With RPBE on rescaled rev-vdW-DF2 geometries, we obtain for outward diffusion of N at the Ru(0001) surface (the most weakly bound atom of an adsorbed layer of 10.5 N atoms/nm² (6 per cell), with the others left on the surface, from its most stable site up to 2.15 Å deep to that on the surface) (remark: not checked against measurements) an overall barrier (without zero-point energy) of 1.20 eV.